DFT results

monoclinic PbGe(PO4)2 in C2/c, monoclinic was studied in r2SCAN, where its second-order elastic constant C46 equals 1.0 GPa. Within r2SCAN+rVV10, monoclinic RbK2Tl3Cl6 in C2/m, monoclinic is found to have a second-order elastic constant C44 of 21.9 GPa, a second-order elastic constant C55 of 6.6 GPa, a second-order elastic constant C66 of 4.5 GPa, a second-order elastic constant C15 of 7.8 GPa, a second-order elastic constant C25 of -4.5 GPa and a second-order elastic constant C35 of -3.9 GPa. cubic ScHfIrZn in F-43m, cubic was studied in r2SCAN, where its second-order elastic constant C11 equals 215 GPa, its second-order elastic constant C12 equals 118 GPa and its second-order elastic constant C44 equals 72.6 GPa. Pt8Al2Sb in C2/m was studied in r2SCAN, where its second-order elastic constant C46 equals -15.3 GPa. Within r2SCAN, FePd6Ga in P4/mmm is found to have a second-order elastic constant C11 of 220 GPa, a second-order elastic constant C12 of 158 GPa, a second-order elastic constant C13 of 163 GPa, a second-order elastic constant C33 of 216 GPa, a second-order elastic constant C44 of 79.1 GPa and a second-order elastic constant C66 of 76.7 GPa. Lu3Cu4Si4 in Immm was studied in r2SCAN, where its second-order elastic constant C11 equals 238 GPa, its second-order elastic constant C12 equals 77.6 GPa, its second-order elastic constant C13 equals 56.6 GPa, its second-order elastic constant C22 equals 222 GPa, its second-order elastic constant C23 equals 60.8 GPa and its second-order elastic constant C33 equals 247 GPa. Within r2SCAN+rVV10, triclinic CsInBr3 in P-1, triclinic is found to have a second-order elastic constant C24 of 3.3 GPa, a second-order elastic constant C25 of 0.4 GPa, a second-order elastic constant C26 of -1.7 GPa, a second-order elastic constant C34 of 3.4 GPa, a second-order elastic constant C35 of 2.3 GPa and a second-order elastic constant C36 of 0.9 GPa. Within r2SCAN, trigonal Ag2Al7 in P-31m, trigonal is found to have a second-order elastic constant C11 of 143 GPa, a second-order elastic constant C12 of 61.9 GPa, a second-order elastic constant C13 of 79.9 GPa, a second-order elastic constant C33 of 137 GPa, a second-order elastic constant C44 of 46.3 GPa and a second-order elastic constant C15 of -13.9 GPa. AgAu6Zn2 in C2/m was studied in r2SCAN, where its second-order elastic constant C46 equals 6.6 GPa. tetragonal MnPdAu2 in I-4m2, tetragonal was studied in r2SCAN, where its second-order elastic constant C11 equals 184 GPa, its second-order elastic constant C12 equals 137 GPa, its second-order elastic constant C13 equals 125 GPa, its second-order elastic constant C33 equals 200 GPa, its second-order elastic constant C44 equals 61.8 GPa and its second-order elastic constant C66 equals 78.1 GPa. Within r2SCAN, hexagonal Ca3Ag3SbP2 in P-62m, hexagonal is found to have a second-order elastic constant C11 of 116 GPa, a second-order elastic constant C12 of 33.8 GPa, a second-order elastic constant C13 of 45.7 GPa, a second-order elastic constant C33 of 128 GPa and a second-order elastic constant C44 of 43.5 GPa. monoclinic sodium phosphite in P2_1/c, monoclinic was studied in r2SCAN, where its second-order elastic constant C11 equals 47.9 GPa, its second-order elastic constant C12 equals 19.5 GPa, its second-order elastic constant C13 equals 25.2 GPa, its second-order elastic constant C22 equals 55.8 GPa, its second-order elastic constant C23 equals 29.0 GPa and its second-order elastic constant C33 equals 98.6 GPa. orthorhombic ordered Mg1.5Zn0.5Rh in Cmmm, orthorhombic was studied in r2SCAN (remark: elastically unstable), where its second-order elastic constant C44 equals 82.2 GPa, its second-order elastic constant C55 equals 78.9 GPa and its second-order elastic constant C66 equals -4.5 GPa. Within r2SCAN+rVV10, monoclinic Th2CCl3 in C2/m, monoclinic is found to have a second-order elastic constant C44 of 16.7 GPa, a second-order elastic constant C55 of 15.2 GPa, a second-order elastic constant C66 of 23.0 GPa, a second-order elastic constant C15 of 2.8 GPa, a second-order elastic constant C25 of 8.3 GPa and a second-order elastic constant C35 of 17.3 GPa. HfVF6 in Fm-3m was studied in r2SCAN+U, where its second-order elastic constant C11 equals 224 GPa, its second-order elastic constant C12 equals 12.9 GPa and its second-order elastic constant C44 equals 13.5 GPa. NbMnFeGe in F-43m was studied in r2SCAN, where its second-order elastic constant C11 equals 209 GPa, its second-order elastic constant C12 equals 114 GPa and its second-order elastic constant C44 equals 98.7 GPa. Within r2SCAN, monoclinic MgPd4Bi in C2/m, monoclinic is found to have a second-order elastic constant C11 of 171 GPa, a second-order elastic constant C12 of 122 GPa, a second-order elastic constant C13 of 102 GPa, a second-order elastic constant C22 of 150 GPa, a second-order elastic constant C23 of 117 GPa and a second-order elastic constant C33 of 137 GPa. Within r2SCAN, monoclinic KCrZrS4 in Pm, monoclinic is found to have a second-order elastic constant C44 of 14.7 GPa, a second-order elastic constant C55 of 7.6 GPa, a second-order elastic constant C66 of 36.9 GPa, a second-order elastic constant C15 of 0.1 GPa, a second-order elastic constant C25 of -1.4 GPa and a second-order elastic constant C35 of -1.6 GPa. tetragonal Zr2AuGe2 in P4/mbm, tetragonal was studied in r2SCAN, where its second-order elastic constant C11 equals 178 GPa, its second-order elastic constant C12 equals 123 GPa, its second-order elastic constant C13 equals 109 GPa, its second-order elastic constant C33 equals 199 GPa, its second-order elastic constant C44 equals 100 GPa and its second-order elastic constant C66 equals 66.8 GPa. Ti5Al2 in C2/m was studied in r2SCAN, where its second-order elastic constant C11 equals 179 GPa, its second-order elastic constant C12 equals 92.6 GPa, its second-order elastic constant C13 equals 55.9 GPa, its second-order elastic constant C22 equals 155 GPa, its second-order elastic constant C23 equals 95.0 GPa and its second-order elastic constant C33 equals 183 GPa. Within r2SCAN+rVV10, triclinic C14H10O4N2 in P-1, triclinic is found to have a second-order elastic constant C11 of 20.5 GPa, a second-order elastic constant C12 of 13.8 GPa, a second-order elastic constant C13 of 17.8 GPa, a second-order elastic constant C22 of 38.9 GPa, a second-order elastic constant C23 of 60.4 GPa and a second-order elastic constant C33 of 126 GPa. Within r2SCAN+U, monoclinic LiCeO2 in P2_1/c, monoclinic is found to have a second-order elastic constant C44 of 39.3 GPa, a second-order elastic constant C55 of 57.7 GPa, a second-order elastic constant C66 of 65.3 GPa, a second-order elastic constant C15 of 27.5 GPa, a second-order elastic constant C25 of -7.7 GPa and a second-order elastic constant C35 of -13.7 GPa. Within r2SCAN, trigonal HfTa3Cr8 in P3m1, trigonal is found to have a second-order elastic constant C11 of 373 GPa, a second-order elastic constant C12 of 183 GPa, a second-order elastic constant C13 of 176 GPa, a second-order elastic constant C33 of 382 GPa, a second-order elastic constant C44 of 61.0 GPa and a second-order elastic constant C14 of -0.4 GPa. Within r2SCAN, monoclinic Mn2TiSe4 in Cm, monoclinic is found to have a second-order elastic constant C44 of 28.1 GPa, a second-order elastic constant C55 of 28.6 GPa, a second-order elastic constant C66 of 22.0 GPa, a second-order elastic constant C15 of 1.3 GPa, a second-order elastic constant C25 of -0.6 GPa and a second-order elastic constant C35 of -2.5 GPa.